crystal  space group  theory  result
Ba₆In₂OF  Fm3̄m  r2SCAN+rVV10  field gradient Vzz (Ba) -1.56 ×10²¹ V/m²; field gradient's asymmetry (Ba) 0.00; quadrupole coupling size (Ba) 8.91 MHz; highest NQR line (Ba) 4.45 MHz; field gradient Vzz (In) 0.00 ×10²¹ V/m²; field gradient Vzz (O) 0.00 ×10²¹ V/m²
CsMnP6O18  P-1  r2SCAN+U  formation energy -2.21 eV per atom
C₁₅H₁₆Cl₄S₂Sn  C2/c  r2SCAN+rVV10  formation energy -0.20 eV per atom
BaYAuSi3  Fmmm  r²SCAN  interband ε2 (3 eV) 14; interband ε2 (5 eV) 8.6